Calculated properties

r²SCAN+rVV10 predicts that the TiO$_2$(112) [I4$_1$/amd]/tetragonal BiOF(001) interface has a work of separation of 1.30 J/m², a shortest distance across of 1.96 Å and an interface dipole of 1.34 eV.